DFT results

1. bare Cu(111) surface, ordered monolayer of the sulfonic acid C6H6O3S (R-SO3H → RSO3* + ½ H2, R = phenyl), 3.64 molecules/nm², 1 per cell: optB88-vdW on rev-vdW-DF2 geometries (remark: not checked against measurements; noisy by about 0.05 eV) substrate work function before coating 5.08 eV
2. bare Mo(110) surface, ordered monolayer of the amine C18H39N (R-NH2 → RNH2*, R = octadecyl), 4.09 molecules/nm², 2 per cell: optB88-vdW on rev-vdW-DF2 geometries (remark: not checked against measurements; noisy by about 0.05 eV) substrate work function before coating 4.85 eV